S on Si's site next to interstitial O in diamond cubic Si (space group Fd-3m) (charge +1, spin 1/2, about C1 symmetry, nucleus: Si with 3 Si at 2.31 to 2.32 Å, with the most spin) was studied in HSE06, where its net spin on the atom (in its Voronoi cell) equals 0.468 electrons, its net s spin on the atom (in its PAW sphere) equals 0.023 electrons, its net p spin on the atom (in its PAW sphere) equals 0.168 electrons and its net d spin on the atom (in its PAW sphere) equals -0.001 electrons.
Within r2SCAN on HSE06 geometries, boron incorporated on the silicon sublattice complexed with oxygen incorporated on the carbon sublattice (B$_{\mathrm{Si}}$–O$_{\mathrm{C}}$) in 4H-carborundum (4H polytype, charge 0, spin 1/2, on the hexagonal site of C and the quasi-cubic site of Si, about Cs symmetry, nucleus: C with 4 Si at 1.88 to 1.92 Å, 4.41 Å from the atom with the most spin) is found to have a net spin on the atom (in its Voronoi cell) of 0.016 electrons.